Computed values

| compound | case | method | remark | quadrupole coupling C_Q of ⁶⁷Zn [MHz] | field-gradient asymmetry η |
|---|---|---|---|---|---|
| amorphous InGaZnO4 of low density (5.53 g/cm³) | Zn atom (neighbours O at 1.84, 1.93 and 1.95 Å; nearest metal In at 3.05 Å; 2.24 Å from the defect) at an O vacancy (charge +2; the missing O was bonded to 2 In, 1 Ga and 1 Zn; nearest metals Zn at 2.2 Å, In at 2.5 Å, In at 2.6 Å, Ga at 3.0 Å and Ga at 3.3 Å) | HSE06 on r²SCAN geometries | such values missed their lab check; a learned potential made the glass; includes a lasting rearrangement of the glass | 48.5 | 0.64 |